Simulation summary

hydroxylated (0001) slab of wurtzite ZnO (bridging OH: 5.6 nm⁻²), surface O atom (bonded to Zn, and to C of the adsorbate; accepting an H bond from O; 0.7 Å above the adsorbate-free surface's top heavy atom) beside intact adsorbed Mo(CO)6, adsorbate coverage of 0.92 per nm² / r2SCAN ΔSCF on r2SCAN+rVV10 geometries (remark: its lab check passed, but had no case like this; the slab has an unscreened polarization field; a bond of the surface opens) / ΔBE_final(O 1s) vs. substrate peak 0.60 eV
HfO$_2$/Si(001) stack, O atom (bonded to 3 Hf at 2.01 to 2.25 Å; 0.4 Å from the defect's centre; 5.1 Å into the amorphous HfO2 from the interface) at an O vacancy (charge +2; 5.3 Å into the amorphous HfO2 from the interface) in a stack / PBEsol ΔSCF on HSE06 geometries (remark: atoms' shifts narrowly missed their lab check; one small model of the interface; includes a wider rearrangement of the stack; atoms move off their sites; the defect has rebonded away from its first site) / O 1s final-state shift, referenced to the mean peak position in the interior of the pristine amorphous HfO$_2$ -0.03 eV
Hf$_{0.5}$Zr$_{0.5}$O$_2$ on SiO$_2$ (both amorphous), O atom (bonded to 1 Si at 1.65 Å and 2 Hf at 2.09 to 2.58 Å; 3.5 Å from the defect's centre; 0.9 Å into the amorphous SiO2 from the interface) at interstitial H (charge +1; 2.0 Å into the amorphous SiO2 from the interface) in a stack / PBEsol ΔSCF on HSE06 geometries (remark: atoms' shifts narrowly missed their lab check; one small model of the interface; includes this model's interface dipole) / O 1s final-state shift, referenced to the mean peak position in the interior of the pristine amorphous Hf$_{0.5}$Zr$_{0.5}$O$_2$ 0.74 eV
Hf$_{0.5}$Zr$_{0.5}$O$_2$ on SiO$_2$/Si(001), O atom (bonded to 2 Hf at 1.97 to 2.31 Å and 1 Zr at 2.16 Å; 3.5 Å from the defect's centre; 2.3 Å into the amorphous Hf0.5Zr0.5O2 from the SiO2/Hf0.5Zr0.5O2 interface nearest the channel's lower face) at interstitial H (charge -1; 4.4 Å into the amorphous Hf0.5Zr0.5O2 from the SiO2/Hf0.5Zr0.5O2 interface nearest the channel's lower face) in a stack / PBEsol ΔSCF on HSE06 geometries (remark: atoms' shifts narrowly missed their lab check; one small model of the interface; includes a wider rearrangement of the stack; includes this model's interface dipole) / final-state (core-hole screening) term of the O 1s binding-energy shift relative to the average line in the amorphous SiO$_2$ on the channel's top face without the defect -1.43 eV